YSc2N3 (010) in C2/m, 14.8 Å film
functional: RPBE
ionisation energy: 2.2 eV